[DFT-r2SCAN] amorphous Ga-Zn oxide (Ga:Zn = 1:2), Zn atom (neighbours O at 1.93, 1.93, 2.02 and 2.06 Å; nearest metal Ga at 2.85 Å; 5.6 Å from the defect) at an O vacancy (charge +1; the missing O was bonded to 1 Ga and 3 Zn; nearest metals Ga at 1.6 Å, Zn at 2.3 Å, Zn at 2.4 Å, Zn at 2.5 Å and Ga at 3.5 Å) (remark: not checked against measurements; a learned potential made the glass; the isotropic part lacks core polarization; this form is never the stable one in HSE06): isotropic ⁶⁷Zn hyperfine coupling = 8.7 MHz, principal ⁶⁷Zn hyperfine value (smallest in size) = 8.1 MHz, principal ⁶⁷Zn hyperfine value (middle in size) = 8.3 MHz, principal ⁶⁷Zn hyperfine value (largest in size) = 9.7 MHz
[rev-vdW-DF2] elementary step SiH(CH3)3* + * → SiH(CH3)2* + CH3* on Ir(111) (remark: this method missed its lab check; it probably has a faster way to split): activation barrier from the adsorbed reactant = 0.99 eV, energy of the transition state relative to the gas-phase reactant = 0.55 eV
[TASK on r²SCAN geometries] Br-substituted ZnO (P63mc, O-site dopant fraction 6.25%, dopant concentration 2.6×10²¹ cm⁻³), periodic array of neutral dopants, at the undoped r2SCAN lattice, no spin-orbit coupling (remark: not checked against measurements): Fermi level above the conduction band edge (undoped host with as many electrons in rigid bands) = 1.711 eV, density of states at the Fermi level (undoped host with as many electrons in rigid bands) = 3.2e+21 per eV per cm³
[rev-vdW-DF2//r²SCAN+rVV10] W(110), with half a layer of O in threefold hollows (2×1), etch step HBr(g) → Br (on 3 W) + H (on 1 O) (HBr splitting its H-Br bond, starting over W and O), 1.13 nm² cell (remark: not checked against measurements): adsorption energy before reaction (negative if bound) = -0.31 eV, reaction energy (from the separated reactants to the product) = -1.17 eV
[B3LYP-D4/C-PCM] second transition state in the aqueous cleavage of the Si-Si bond of SiH(OH)-Si on an edge of a ten-atom cage cut from silicon and capped with H, as on a (100) face (a cluster model of silicon) by water, 3 further explicit waters, in pure water, direct path with no adduct; at this point: 2 H transfers: Si-Si distance (bond to the leaving group) = 4.163 Å, magnitude of the imaginary frequency = 1080 cm-1
[rev-vdW-DF2 on r²SCAN+rVV10 geometries] amorphous phase of HfSiO4, reaction Hf-O + H2 → Hf-H + H-O of one molecule with one Hf-O bond, lowest found in a search over such bonds (remark: barely checked against measurements; a learned potential made the glass; probably about 0.2 eV too low, to judge by coupled cluster on molecules; the search is unsure in glasses with a metal; the attacked bond doesn't fully break): transition-state energy (relative to the free gas and the empty glass) = 1.00 eV
[DFT-r2SCAN] zinc-blende boron nitride, complex of oxygen incorporated on the nitrogen sublattice and a hydrogen interstitial defect, in its lowest form at each charge (remark: the pair may not be bound; not checked against measurements): transition level above valence band (+2/0) = 1.92 eV, pressure coefficient of the transition level's height above the valence band (+2/0) = -2 meV/GPa, pressure coefficient of the transition level's depth below the conduction band (+2/0) = 5 meV/GPa
[LAK on r²SCAN geometries] amorphous oxide of In and Zn in the atomic ratio 1:2, O vacancy (charge +1; the missing O was bonded to 3 Zn; nearest metals Zn at 1.7 Å, Zn at 1.8 Å, Zn at 2.1 Å, Zn at 2.9 Å and Zn at 3.2 Å) (remark: not checked against measurements; a learned potential made the glass; it may ionize in a larger cell; this form is never the stable one in HSE06): standard deviation of the whole ESR pattern from In, Ga and H hyperfine splittings = 12.3 mT, standard deviation of the whole ESR pattern from In, Ga and H hyperfine splittings (without the nucleus that adds most) = 8.6 mT, participation ratio of the spin (as a share of a cell of about 160 atoms) = 0.062
[DFT-HSE06] silicon-I, complex of a substitutional germanium dopant and a carbon interstitial defect, charge -1, spin 1/2, about Cs symmetry, nucleus: Si with 4 Si at 2.37 to 2.44 Å, 3.37 Å from the atom with the most spin: net spin on the atom (in its Voronoi cell) = 0.039 electrons, net s spin on the atom (in its PAW sphere) = 0.006 electrons, net p spin on the atom (in its PAW sphere) = -0.003 electrons, net d spin on the atom (in its PAW sphere) = 0.005 electrons
[scalar-relativistic r²SCAN] hydrogen–ruthenium neutral-atom pair in isolation, lowest electronic state found, head-on collision, by centre-of-mass energy (remark: not checked against measurements): distance of closest approach (at 1 eV) = 1.109 Å, distance of closest approach (at 3 eV) = 1.037 Å, distance of closest approach (at 10 eV) = 0.892 Å, distance of closest approach (at 30 eV) = 0.714 Å, distance of closest approach (at 100 eV) = 0.513 Å, distance of closest approach (at 300 eV) = 0.3424 Å
[DFT (LDA)] monoclinic (P21/c) ZrO2 with Yb on 18.8% of the cation sites and compensating vacancies on 4.69% of the O sites, stress-free, one quasi-random Zr26Yb6O61 cell (remark: not checked against measurements; the polar phase is strongly distorted; the monoclinic phase is strongly distorted): energy relative to the polar Pca21 phase = -9.3 meV per formula unit
[CCSD(T)//ωB97X-D3(BJ)] gas-phase dissociative electron attachment e⁻ + Nb(O)Me → NbMe + O⁻ (remark: not checked against measurements; some of this molecule's thresholds have a large triples correction): thermochemical threshold energy at 0 K = 6.36 eV